DFT results

We ran r²SCAN on Ag at the bcc Mo Σ9 (114)[1-10] symmetric tilt GB (solute concentration at the boundary of 1 atom/0.84 nm²) (remark: this method missed its lab check) and found that its segregation energy at the most stable site, relative to a substitutional site in bulk Mo (negative = favorable segregation) is -1.36 eV.